* Mo-Al compound Mo<sub>3</sub>Al (Pm-3n), site-exchange disorder, long-range order parameter 0.75, where 1 is ordered and 0 random, atoms at rest, averaged over directions: PBEsol + Kubo-Greenwood (remark: not checked against measurements) ρ<sub>res</sub> 116 micro-ohm cm
* amorphous phase of Mo<sub>60</sub>Si<sub>15</sub>N<sub>25</sub>, melt-quenched, atoms at rest: PBEsol + Kubo-Greenwood (remark: the same calculation in r2SCAN missed its lab check on glasses; a learned potential made the glass) residual dc resistivity 163 micro-ohm cm